Formula & Case & Functional & Remark & Result \\
\hline
N$_2$H$_4$(ads) → NH$_2$NH(ads) + H(ads) on Ru(0001) at a PF$_3$ precoverage of 2.9 nm⁻² & A = 1.02 nm² & harmonic transition-state theory on rev-vdW-DF2 & this method missed its lab check on clean surfaces' barriers & log10 of the forward rate constant in s⁻¹ (200 °C) 5.0; log10 of the forward rate constant in s⁻¹ (300 °C) 6.5; log10 of the forward rate constant in s⁻¹ (400 °C) 7.5; log10 of the backward rate constant in s⁻¹ (300 °C, per site at unit coverages) 0.6 \\
the reaction Co(CH3N(CH2)CH2CH2N(CH3)CH3)Cl2* → CoCl2* + CH3N(CH2)CH2CH2N(CH3)CH3* on Co/Si-terminated CoSi2(110) & - & harmonic transition-state theory on RPBE//rev-vdW-DF2 & - & log10 of the forward rate constant in s⁻¹ (200 °C) 13.0; log10 of the forward rate constant in s⁻¹ (300 °C) 13.1; log10 of the forward rate constant in s⁻¹ (400 °C) 13.1; log10 of the backward rate constant in s⁻¹ (300 °C, per site at unit coverages) 11.1 \\
cleavage of one Br atom from adsorbed SiBr$_2$Cl to form SiBrCl* and Br* on the Sc/Si termination of ScSi(010) (axes chosen so that c < a < b) & - & harmonic transition-state theory on optB88-vdW//rev-vdW-DF2 & the same calculation in rev-vdW-DF2 missed its lab check on barriers; the saddle has no imaginary mode on a rigid slab; the barrier may be too low, as DFT didn't follow the whole path & log10 of the forward rate constant in s⁻¹ (200 °C) 12.3; log10 of the forward rate constant in s⁻¹ (300 °C) 12.3; log10 of the forward rate constant in s⁻¹ (400 °C) 12.3; log10 of the backward rate constant in s⁻¹ (300 °C, per site at unit coverages) 0.7 \\
the reaction SiH3N(CH3)2* → N(CH3)2* + SiH3* on Ru/Si-terminated CsCl-type RuSi(110) precovered with 12.3 O per nm² & 0.97 nm² cell & harmonic transition-state theory on optB88-vdW//rev-vdW-DF2 & the same calculation in rev-vdW-DF2 missed its lab check on clean surfaces' barriers; the surface itself rearranges; the layer rearranges into a lower form than its reference; an adsorbed state may be short-lived; it may split as it lands; counts from the reactant's rearranged layer; the top may be too high, as its layer is in a higher form than the reactant's; the search may have missed a lower arrangement of the layer; may include a further rebuilding of the surface; may be too fast, as any rise to the separated fragments isn't counted & log10 of the forward rate constant in s⁻¹ (200 °C) -10.6; log10 of the forward rate constant in s⁻¹ (300 °C) -7.1; log10 of the forward rate constant in s⁻¹ (400 °C) -4.6 \\